First-principles data

We ran GGA-PBEsol on chalcopyrite cadmium tin diarsenide [I-42d] and found that its density is 5.639 g/cm³, its mean distance to the nearest neighbour is 2.629 Å, its lattice constant a is 6.111 Å, its lattice constant c is 12.02 Å and its mean distance from the Sn site to its 4 nearest neighbours is 2.626 Å. When CdSnAs2 (I-42d) is measured, the density is 5.72 g/cm³ (chalcopyrite) and a = 6.089, c = 11.925 Å (chalcopyrite, 298 K).